Computed values

According to HSE12s, φ-In2Ag (I4/mcm, tetragonal) has a density of states within about 0.4 eV of the Fermi level of 0.357 states/eV per atom.

According to r2SCAN meta-GGA, a neutral vacant Ga site (site 2 of 3) in tetragonal Ga4Au3PdBa2 (P-4m2, tetragonal) (simulation box of 30 atoms) has a density of states within about 0.4 eV of the Fermi level of 0.527 states/eV per atom.

According to HISS, a Ga substitutional on Ge in tetragonal Ir4La2GeAs3 (P-4m2, tetragonal) (on 1 of 4 sublattice sites) has a density of states within about 0.4 eV of the Fermi level of 0.332 states/eV per atom.

At the r²SCAN+rVV10 level, a neutral vacant Ni site (4-fold site) in tetragonal Ga4CuNi3Ca2 (P-4m2, tetragonal) (simulation box of 30 atoms) shows a density of states within about 0.4 eV of the Fermi level of 0.515 states/eV per atom.

According to MS-B86bl, ZrAl17B36 (R-3m) has a density of states within about 0.4 eV of the Fermi level of 0.106 states/eV per atom.

At the r²SCAN+D3(BJ)-ATM level, Zr substituting for Ca in BaSrCa2Pt (P2/m) (1 in 12) shows a density of states within about 0.4 eV of the Fermi level of 0.828 states/eV per atom.

At the HSE12s level, a neutral Se-on-P antisite in Y8GaP3Se4 (R-3m) (32-atom cell) shows a density of states within about 0.4 eV of the Fermi level of 0.267 states/eV per atom.

At the r²SCAN+SOC level, a N substitutional on C (site 5 of 7) in rhombohedral V3Ta2Hf2C7 (R3m, rhombohedral) (4.76% N doping) shows a density of states within about 0.4 eV of the Fermi level of 0.334 states/eV per atom.

At the MGGAC level, HfW2RuO8 (Cmm2) shows a density of states within about 0.4 eV of the Fermi level of 0.324 states/eV per atom.

At the r2SCAN meta-GGA level, a neutral vacant Pt site (next to 4 In and 8 Pt) in tetragonal InPt6W (P4/mmm, tetragonal) (simulation box of 32 atoms) shows a density of states within about 0.4 eV of the Fermi level of 0.609 states/eV per atom.

According to DFT-LDA, a neutral Al vacancy (site 1 of 5) in Ag5Al7 (Pm) (24-atom cell) has a density of states within about 0.4 eV of the Fermi level of 0.321 states/eV per atom.

At the DFT (PBEsol) level, Pd2Ge (P31m) shows a density of states within about 0.4 eV of the Fermi level of 0.231 states/eV per atom.

At the r²SCAN+rVV10 level, a Ni substitutional on Co in tetragonal CoSi4 (I4/mmm, tetragonal) (on 1 of 5 sublattice sites) shows a density of states within about 0.4 eV of the Fermi level of 0.272 states/eV per atom.

At the vdW-DF level, monoclinic V3ScLuO8 (Cm, monoclinic) shows a density of states within about 0.4 eV of the Fermi level of 0.477 states/eV per atom, a spin polarisation near the Fermi level of 95.48 % and a largest spin moment on one atom of 1.619 μB.

At the HSE06 hybrid DFT level, Cd substituting for Pd in TiPd2 (I4/mmm) (1 in 18) shows a density of states within about 0.4 eV of the Fermi level of 0.396 states/eV per atom.

At the r2SCAN meta-GGA level, Chevrel-phase Mo6SrSe8 shows a density of states within about 0.4 eV of the Fermi level of 0.380 states/eV per atom.